Simulation summary

| formula | method | remark | 0 K thermochemical limit for the reaction [eV] |
|---|---|---|---|
| the gas-phase ion-pair formation e⁻ + SiMe3(SH) → SiMe2(SH)⁺ + CH3⁻ + e⁻ | ωB97M-V//ωB97X-D3(BJ) | not checked against measurements | 10.05 |
| gas-phase dissociative electron attachment e⁻ + Ti(OEt)4 → Ti(OEt)3 + OEt⁻ | r2SCAN-D4//ωB97X-D3(BJ) | not checked against measurements | 2.56 |
| the gas-phase ion-pair formation e⁻ + MoSCl3 → MoSCl2⁺ + Cl⁻ + e⁻ | PBE0-D3(BJ)//ωB97X-D3(BJ) | not checked against measurements | 8.61 |
| the gas-phase dissociative ionization e⁻ + IrHCl → IrCl⁺ + H + 2 e⁻ | r2SCAN-D4//ωB97X-D3(BJ) | not checked against measurements | 11.94 |
| gas-phase EI fragmentation SnF3Br + e⁻ → [SnF3]⁺ + Br + 2e⁻ | CCSD(T)//ωB97X-D3(BJ) | not checked against measurements | 13.20 |
| dissociative attachment process e + SiFI3 → F⁻ + SiI3 in the gas phase | B2GP-PLYP-D3(BJ)//ωB97X-D3(BJ) | not checked against measurements | 2.69 |
| gas-phase DEA reaction ReF3 + e⁻ → ReF2⁻ + F | B2GP-PLYP-D3(BJ)//ωB97X-D3(BJ) | not checked against measurements | 2.75 |
| gas-phase dissociative ionization e⁻ + BCl3(NHMe2) → BCl3⁺ + HNMe2 + 2 e⁻ | PBE0-D3(BJ)//ωB97X-D3(BJ) | not checked against measurements | 12.60 |
| gas-phase dissociative electron attachment e⁻ + TaCl4(StBu) → TaCl4⁻ + StBu | r2SCAN-D4//ωB97X-D3(BJ) | not checked against measurements; a ground state's spin is unsure | 1.09 |
| gas-phase dissociative ionization e⁻ + RuCpMe(CO)2 → RuMe(CO)2 + Cp⁺ + 2 e⁻ | PBE0-D3(BJ)//ωB97X-D3(BJ) | not checked against measurements | 12.34 |
| gas-phase dissociative ionization e⁻ + AlMe(NHMe) → Al(NHMe) + CH3⁺ + 2 e⁻ | B2GP-PLYP-D3(BJ)//ωB97X-D3(BJ) | not checked against measurements | 11.44 |
| the gas-phase dissociative electron attachment e⁻ + CFBr2 → CFBr + Br⁻ | CCSD(T)//ωB97X-D3(BJ) | not checked against measurements | -1.43 |
| the gas-phase dissociative electron attachment e⁻ + IrH(CO)2 → Ir(CO)2 + H⁻ | ωB97M-V//ωB97X-D3(BJ) | not checked against measurements; includes a large, rough spin-orbit shift | 1.90 |
| ionizing electron–BH2(NH2) collision producing BH2 + NH2⁺ + 2e in the gas phase | ωB97M-V//ωB97X-D3(BJ) | not checked against measurements | 17.22 |
| gas-phase ion-pair formation e⁻ + GaMe2(SiMe3) → GaMe2⁺ + SiMe3⁻ + e⁻ | B2GP-PLYP-D3(BJ)//ωB97X-D3(BJ) | not checked against measurements | 8.05 |
| gas-phase dissociative ionization e⁻ + Si(nPr)(OMe)3 → Si(nPr)(OMe)2 + OCH3⁺ (rearranged) + 2 e⁻ | r2SCAN-D4//ωB97X-D3(BJ) | not checked against measurements | 12.32 |